Computed values

r2SCAN meta-GGA gives the dysprosium manganese silicide DyMn3Si in P4/nmm a volume of 17.5 Å³/atom.

r2SCAN meta-GGA gives GeTcO4 in I41md a volume of 10.2 Å³/atom.

r²SCAN+U predicts that the lithium cobalt manganese oxide LiCoMn3O8 in P213 has a volume of 10.0 Å³/atom.

r2SCAN meta-GGA predicts that the niobium chromium gallium carbide Nb12CrGa5C6 in Cm has a volume of 14.4 Å³/atom.

r²SCAN+rVV10 gives AuAl2TiS5 in Pc a volume of 19.2 Å³/atom.

LAK predicts that ZnSiP2 in P-4m2 has a volume of 19.4 Å³/atom.

r2SCAN meta-GGA gives the iron tin germanide FeSn2Ge in P-3m1 a volume of 25.8 Å³/atom.

r²SCAN+rVV10 predicts that Mo2S5 (dimolybdenum pentasulfide) in P1 has a volume of 19.3 Å³/atom.

r2SCAN meta-GGA predicts that Cu2IrO5 in Pnna has a volume of 10.2 Å³/atom.

r2SCAN meta-GGA gives intermetallic NiPd5In2 in Cmmm a volume of 15.5 Å³/atom.

r2SCAN meta-GGA predicts that the manganese beryllium aluminum silicide Mn16Be8AlSi23 in P4mm has a volume of 10.6 Å³/atom.

r2SCAN meta-GGA gives the indium carbide In3C2 in P21/m a volume of 19.8 Å³/atom.

r2SCAN meta-GGA gives the calcium lanthanum zirconium selenide CaLa2ZrSe6 in P21/c a volume of 26.8 Å³/atom.

r2SCAN meta-GGA gives the yttrium scandium oxide YSc2O4 in Pmc21 (without spin polarization) a volume of 11.6 Å³/atom.

r2SCAN meta-GGA predicts that intermetallic Fe5Pd in P-3m1 has a volume of 12.5 Å³/atom.

r2SCAN meta-GGA predicts that the gold tin germanide AuSn5Ge in Cm has a volume of 27.6 Å³/atom.